Computed values

Sr₂BiFeO₆ (Fm-3m) by r²SCAN+U -> volumetric mass density 6.68 g/cm^3, energy relative to the most stable decomposition products 32 meV per atom
MgCuGa (P-62m) by r2SCAN -> volumetric mass density 5.65 g/cm^3, cohesive energy Ec 2.98 eV per atom, total DOS at the Fermi energy 0.28 per eV per atom
SrRhP (P6₃/mmc) by PBEsol -> volumetric mass density 5.86 g/cm^3, total DOS at the Fermi energy 0.94 per eV per atom
NaMgN (P4/nmm) by r2SCAN -> volumetric mass density 2.51 g/cm^3, energy relative to the most stable decomposition products 90 meV per atom, cohesive energy Ec 2.97 eV per atom
MnCr₂O₆ (P4₂/mnm) by r²SCAN+rVV10 -> volumetric mass density 5.07 g/cm^3, cohesive energy Ec 5.29 eV per atom, total DOS at the Fermi energy 0.127 per eV per atom
Na₃LaI₆ (C2) by r²SCAN+rVV10 -> volumetric mass density 4.13 g/cm^3, energy relative to the most stable decomposition products 33 meV per atom, cohesive energy Ec 3.19 eV per atom
monoclinic NiP₂ by r2SCAN -> volumetric mass density 4.55 g/cm^3, energy relative to the most stable decomposition products 20 meV per atom, cohesive energy Ec 4.22 eV per atom; vs expt.: density = 4.62 g/cm³
Sc₂Cr₂O₇ (C2/m) by r²SCAN+U -> volumetric mass density 3.69 g/cm^3, energy relative to the most stable decomposition products 71 meV per atom